First-principles data

Within r2SCAN with HSE06 band edges + a polaron self-interaction correction, Er on Hf's site in HfO2 in Pca21 (remark: a charge may not be stable; the host's gap may be too narrow; the carriers probably lie mostly on the host's atoms; this method missed its lab check; 4f levels left out) is found to have a (0/−1) level relative to the valence band maximum of 0.81 eV and a (0/−1) level's depth below the conduction band minimum of 5.28 eV.
Within HSE06 hybrid DFT, Mg_Ba in tetragonal barium titanate (remark: the perfect host is probably unstable at 0 K; the carriers may be the host's own; a charge may not be stable; the host's gap is unsure) is found to have a (+4/+2) level relative to the valence band maximum of 0.42 eV, a (+4/+2) level's depth below the conduction band minimum of 2.95 eV, a (+2/0) level relative to the valence band maximum of 0.65 eV and a (+2/0) level's depth below the conduction band minimum of 2.71 eV.
Interstitial Mn in α-Si3N4 in P31c was studied in HSE06 hybrid DFT (remark: a lower state may be missing; less sure for a partly filled d or f shell; the host's gap may be too narrow; this method missed its lab check), where its (−1/−4) level relative to the valence band maximum equals 5.46 eV and its (−1/−4) level's depth below the conduction band minimum equals 0.68 eV.
SH substituting for Se in freestanding monolayer 2H-MoSe2 was studied in r2SCAN+rVV10 (remark: such values missed their lab check), where its (+1/0) level relative to the valence band maximum equals 1.03 eV, its (+1/0) level's depth below the conduction band minimum equals 0.54 eV, its Fermi-level position of the +1/0 charge-state transition, with the vacuum level as zero equals -4.55 eV, its (0/−1) level relative to the valence band maximum equals 1.81 eV, its (0/−1) level's depth below the conduction band minimum equals -0.24 eV and its Fermi-level position of the 0/-1 charge-state transition, with the vacuum level as zero equals -3.77 eV.
Within DD-RSH-CAM, Ru on Mo's site in 3R-MoS2 in R3m (remark: less sure for a partly filled d or f shell) is found to have a (+1/0) level relative to the valence band maximum of 0.33 eV and a (+1/0) level's depth below the conduction band minimum of 1.05 eV.
Within DD-RSH-CAM, K_Si in 3C-silicon carbide is found to have a (+1/0) level relative to the valence band maximum of 1.54 eV, a (+1/0) level's depth below the conduction band minimum of 0.91 eV, a (0/−1) level relative to the valence band maximum of 2.04 eV and a (0/−1) level's depth below the conduction band minimum of 0.40 eV.
Within HISS, P_O in alpha-quartz silica (net spin moment: 0 μB for charge +3, 1 μB for charge +2) (remark: it has rearranged away from the named sites; one charge is never the lowest (negative U); an unsure charge correction; this method missed its lab check) is found to have a (+3/+2) level relative to the valence band maximum of 1.83 eV and a (+3/+2) level's depth below the conduction band minimum of 7.14 eV.
Within DD-RSH-CAM + a hydrogenic model with r2SCAN's band mass, interstitial Na in zinc-blende GaAs in F-43m (remark: a lower state may be missing; spin-orbit coupling matters here, and is left out; this method missed its lab check) is found to have a (+1/0) level relative to the valence band maximum of 1.57 eV and a (+1/0) level's depth below the conduction band minimum of 0.00 eV.
Nb on Si's site in Si2ON2 in Cmc21 was studied in r2SCAN with HSE06 band edges (remark: less sure for a partly filled d or f shell; a charge may not be stable; an unsure finite-size correction; the carriers may be the host's own; the host's gap may be too narrow; this method missed its lab check), where its (−2/−3) level relative to the valence band maximum equals 6.45 eV and its (−2/−3) level's depth below the conduction band minimum equals 0.16 eV.
Ir_Ge in alpha-germanium (net spin moment: 1 μB for charge 0, 0 μB for charge -1) was studied in HISS (remark: the spin is unsure; this method missed its lab check), where its (0/−1) level relative to the valence band maximum equals 0.63 eV and its (0/−1) level's depth below the conduction band minimum equals 0.43 eV.
Ir_Ge in GeSi3 in P-4m2 (ordered alloy) was studied in r2SCAN with HSE06 band edges (remark: spin-orbit coupling matters here, and is left out; less sure for a partly filled d or f shell; this method missed its lab check), where its (+1/0) level relative to the valence band maximum equals 0.50 eV and its (+1/0) level's depth below the conduction band minimum equals 0.42 eV.
Within HSE06 hybrid DFT, interstitial N in WO3 in P21/c (remark: a lower state may be missing; the host's gap is unsure; this method missed its lab check) is found to have a (+3/+1) level relative to the valence band maximum of 2.23 eV, a (+3/+1) level's depth below the conduction band minimum of 0.87 eV, a (+1/0) level relative to the valence band maximum of 2.52 eV and a (+1/0) level's depth below the conduction band minimum of 0.58 eV.
C_Al in Al7BN8 in Cm (atomically ordered alloy, substitution at the 4b Wyckoff site, 4 neighbouring N atoms, average site–N distance 1.90 Å) was studied in HSE06 hybrid DFT (remark: the host's gap may be too narrow; this method missed its lab check), where its (+1/−1) level relative to the valence band maximum equals 3.40 eV and its (+1/−1) level's depth below the conduction band minimum equals 1.65 eV.
Within HSE06 hybrid DFT, Ta on In's site in zinc-blende InAs in F-43m (remark: spin-orbit coupling matters here, and is left out; less sure for a partly filled d or f shell; this method missed its lab check) is found to have a (+2/+1) level relative to the valence band maximum of 0.32 eV and a (+2/+1) level's depth below the conduction band minimum of 0.10 eV.
Within r2SCAN+rVV10+SOC, Ti adatom on a freestanding 2H-MoTe2 monolayer (remark: the same atoms are lower as another defect; such values missed their lab check) is found to have a (0/−1) level relative to the valence band maximum of 1.24 eV, a (0/−1) level's depth below the conduction band minimum of -0.20 eV and a Fermi-level position of the 0/-1 charge-state transition, with the vacuum level as zero of -3.70 eV.
Within HSE06 hybrid DFT, Sb_Ta in ferroelectric lithium tantalate in R3c (remark: the carriers may be the host's own; a charge may not be stable; the host's gap is unsure) is found to have a (+2/0) level relative to the valence band maximum of 0.61 eV and a (+2/0) level's depth below the conduction band minimum of 4.87 eV.
Within DD-RSH-CAM, As_O in HZO (HfZrO4) in P-1 (chemically ordered alloy, 2i lattice site, neighbour shell of 1 Hf, 2 Zr and 1 O with mean radius 2.20 Å) (remark: this method missed its lab check) is found to have a (+3/+1) level relative to the valence band maximum of 3.51 eV, a (+3/+1) level's depth below the conduction band minimum of 3.01 eV, a (+1/−1) level relative to the valence band maximum of 4.26 eV and a (+1/−1) level's depth below the conduction band minimum of 2.26 eV.
Within HSE06 hybrid DFT, Y_Sn in rutile tin dioxide (most favourable atomic arrangement for each defect charge) (remark: not checked against measurements) is found to have a (0/−1) level relative to the valence band maximum of 0.54 eV, a pressure coefficient of ε(0/-1) − EV of -4 meV/GPa and a rate of change with pressure of EC − ET for the (0/-1) level of 59 meV/GPa.
an Mo atom dissolved interstitially in amorphous Zn2SiO4 (most stable site in each amorphous cell, cell-averaged) was studied in r2SCAN+rVV10 on r2SCAN geometries (remark: not checked against measurements; a learned potential made the glass), where its (+4/+3) level relative to the valence band maximum equals 0.70 eV.
Within r2SCAN with HSE06 band edges + a polaron self-interaction correction, Gd_Zr in zirconium silicate (ZrSiO4) in I41/amd (remark: the host's gap may be too narrow; this method missed its lab check; 4f levels left out) is found to have a (0/−1) level relative to the valence band maximum of 0.80 eV and a (0/−1) level's depth below the conduction band minimum of 5.65 eV.
Within HSE06 hybrid DFT, Ta_i in monoclinic arsenic triselenide (remark: a lower state may be missing; spin-orbit coupling matters here, and is left out; less sure for a partly filled d or f shell; a charge may not be stable; this method missed its lab check) is found to have a (+4/+1) level relative to the valence band maximum of 0.30 eV and a (+4/+1) level's depth below the conduction band minimum of 1.76 eV.
Within r2SCAN+rVV10, N2 on S's site in free-standing monolayer 2H-WS2 (remark: the same atoms are lower as another defect; such values missed their lab check) is found to have a (+1/0) level relative to the valence band maximum of -0.01 eV, a (+1/0) level's depth below the conduction band minimum of 1.98 eV, a Fermi-level position of the +1/0 charge-state transition, with the vacuum level as zero of -5.96 eV, a (0/−1) level relative to the valence band maximum of 2.10 eV, a (0/−1) level's depth below the conduction band minimum of -0.13 eV and a Fermi-level position of the 0/-1 charge-state transition, with the vacuum level as zero of -3.85 eV.
N_O in polar orthorhombic zirconia (substitutional site 4a, first coordination shell 3 × Zr and 1 × O, average site-to-neighbour distance 2.23 Å) was studied in DD-RSH-CAM (remark: this method missed its lab check), where its (+4/+3) level relative to the valence band maximum equals 1.86 eV and its (+4/+3) level's depth below the conduction band minimum equals 4.61 eV.
Within r2SCAN with HSE06 band edges + a polaron self-interaction correction, La_Si in hafnon (hafnium silicate) (remark: less sure for a partly filled d or f shell; a charge may not be stable; the host's gap may be too narrow; this method missed its lab check) is found to have a (0/−1) level relative to the valence band maximum of 2.55 eV and a (0/−1) level's depth below the conduction band minimum of 4.70 eV.
Sb_Ti in anatase titanium dioxide in I41/amd was studied in HSE06 + a hydrogenic model with r2SCAN's band mass (remark: the host's gap is unsure; this method missed its lab check), where its (+1/0) level relative to the valence band maximum equals 3.68 eV and its (+1/0) level's depth below the conduction band minimum equals 0.00 eV.
an extra Ca atom in amorphous Si3N4 (mean over cells' lowest sites) was studied in r2SCAN+rVV10 on r2SCAN geometries (remark: not checked against measurements; a learned potential made the glass; the guest binds to a flaw of the glass in some cells; a charge between them is left out, as it didn't stay on the guest), where its (+2/0) level relative to the valence band maximum equals 1.39 eV.
Within DD-RSH-CAM, Pb on La's site in hexagonal La2O3 in P-3m1 (remark: spin-orbit coupling matters here, and is left out; r2SCAN misplaces the host's 4f levels; the host's gap may be too wide; this method missed its lab check) is found to have a (+1/−1) level relative to the valence band maximum of 2.53 eV and a (+1/−1) level's depth below the conduction band minimum of 3.75 eV.
Within G0W0@r2SCAN + r2SCAN relaxation energies, W_Ti in PZT 50/50 (Pb2ZrTiO6) in R3m (remark: spin-orbit coupling matters here, and is left out; less sure for a partly filled d or f shell; a charge may not be stable; the host's gap is unsure; not converged with the cell's size; not checked against measurements) is found to have a (+2/+1) level relative to the valence band maximum of 3.41 eV.
Within DD-RSH-CAM, Al_i in 2H-tungsten diselenide in P63/mmc (remark: a lower state may be missing; a charge may not be stable; this method missed its lab check) is found to have a (+3/+2) level relative to the valence band maximum of 0.01 eV and a (+3/+2) level's depth below the conduction band minimum of 1.50 eV.
Within r2SCAN with HSE06 band edges, Ta_i in fluorite ceria (remark: a lower state may be missing; spin-orbit coupling matters here, and is left out; less sure for a partly filled d or f shell; r2SCAN misplaces the host's 4f levels; an unsure finite-size correction; the host's gap may be too narrow) is found to have a (+5/+3) level relative to the valence band maximum of 2.02 eV and a (+5/+3) level's depth below the conduction band minimum of 1.61 eV.
Within HISS, interstitial W in wurtzite GaN in P63mc (net spin 1 μB at charge +3 and 2 μB at charge +2, in a metastable form at charge +2) (remark: this method missed its lab check) is found to have a (+3/+2) level relative to the valence band maximum of 2.38 eV and a (+3/+2) level's depth below the conduction band minimum of 1.68 eV.
O on Te's site in free-standing monolayer 2H-WTe2 was studied in HSE06 hybrid DFT (remark: the defect holds the carrier little better than the perfect sheet does; such values missed their lab check), where its (0/−1) level relative to the valence band maximum equals 1.64 eV, its (0/−1) level's depth below the conduction band minimum equals -0.12 eV and its Fermi-level position of the 0/-1 charge-state transition, with the vacuum level as zero equals -3.35 eV.